compound  space group  case  method  remark  result  measured
Sr2Y2O5  P21/m  -  r2SCAN  -  volume 15 Å³ per atom  -
Cu5Se3  P21/c  -  r²SCAN+rVV10  -  density 6.86 g/cm³; energy above competing phases 44 meV/atom; cohesive energy 3.72 eV/atom; states at Fermi level 0.53 per eV per atom  -
Cr3S4  No. 63  -  r2SCAN  -  largest atomic moment 3.36 μB; magnetisation 1.00 T; size of the spin polarisation at Fermi level 100 %; lead of parallel spins over the best other order 15 meV per magnetic atom  Cr3S4 (monoclinic, C2/m): ordered moment 2.3 μB (for Cr, neutron diffraction)
CoPdZn2  I4/mmm  -  r2SCAN  -  volume 13 Å³ per atom  -
SnCuCaS2  No. 11  -  r2SCAN  -  magnetic moment 0.0 μB per atom  -
Ga4Co2Fe  No. 65  -  r2SCAN  -  theoretical band gap 0.0 eV  -
SrB2O5H2  No. 4  -  r²SCAN+rVV10  -  volume 9 Å³ per atom  -
Pt2CoTe4  No. 227  -  vdW-DF-cx  -  volume 23 Å³ per atom  -
V7Se8  No. 164  -  r²SCAN+D4  the magnetic order is undecided  magnetic moment 0.2 μB per atom  -
AlSi4C4N  R3m  -  r2SCAN  -  shear modulus 182 GPa; Young's modulus 429 GPa  -
Mn8Ti3Zr  No. 156  -  r2SCAN  -  volume 15 Å³ per atom  -
MoCrN2  No. 31  substrate: TiN(111)  r2SCAN  -  strain at the best simple match to TiN(111) 5.0 %; smallest cell that fits TiN(111) within 2% 186 Å²  -
MoBaO3  No. 166  -  r2SCAN  -  density 6.80 g/cm³; energy above competing phases 27 meV/atom; cohesive energy 5.85 eV/atom; states at Fermi level 0.21 per eV per atom  MoBaO3 (cubic perovskite, Pm-3m): density 7.08 g/cm³ (theoretical density)
(C2H5ON)(As4O6)  No. 5  -  HSE06+D3  -  theoretical least direct gap 5.27 eV; density 3.01 g/cm³; energy above competing phases 106 meV/atom  -
CuAl2PN4  I-42m  -  diffusion Monte Carlo on cohesion (with LDA's fixed nodes)  -  cohesive energy by diffusion Monte Carlo 5.07 eV per atom  -
IrMoO5  P21/c  -  r²SCAN+rVV10  -  formation energy -1.6 eV per atom  -
IrYC2  No. 38  -  r2SCAN  -  volume 14 Å³ per atom  -
MnCdCu3AsO6  No. 5  start: HSE06  spin-polarised G₀W₀@HSE06 (with r²SCAN+U's spin-orbit coupling added)  -  band gap by G0W0 from HSE06 with spin-orbit coupling 2.37 eV; splitting of the conduction edge between the spins by G0W0 from HSE06 with spin-orbit coupling 0.00 eV; margin from the conduction edge up to the lowest empty d level by G0W0 from HSE06 with spin-orbit coupling 3.60 eV  -
PtO7N2  No. 11  -  r²SCAN+rVV10  -  density 4.70 g/cm³; energy above competing phases 55 meV/atom; cohesive energy 3.86 eV/atom  -
BaCaB4C4  P4/nbm  -  HSE06  -  theoretical band gap 0.7 eV  -
Sr2Zn2SnN4  R-3m  -  r2SCAN  -  formation energy -0.4 eV per atom  -
spinel iron orthogermanate  -  start: HSE06  spin-polarised G₀W₀@HSE06 (with r²SCAN+U's spin-orbit coupling added)  -  band gap by G0W0 from HSE06 with spin-orbit coupling 2.55 eV; splitting of the conduction edge between the spins by G0W0 from HSE06 with spin-orbit coupling 0.00 eV; margin from the conduction edge up to the lowest empty d level by G0W0 from HSE06 with spin-orbit coupling 1.33 eV  -
SmK3Sb2  No. 206  -  r²SCAN+rVV10  -  formation energy -0.8 eV per atom  -
chalcopyrite SnMgSb2  -  -  AMSET (on r²SCAN's bands)  -  mobility of electrons in the cell 2254.2 cm²/(V s); mobility of holes in the cell 306.8 cm²/(V s)  -